{"formula": "SrGeS2", "sg": "#6", "xc": "GGA-PBEsol", "remark": "without LO-TO splitting", "top zone-centre optical mode [1/cm]": 336}
{"formula": "AgCuZnSiSe4", "sg": "#82", "xc": "SOGGA11", "remark": "without LO-TO splitting", "top zone-centre optical mode [1/cm]": 402}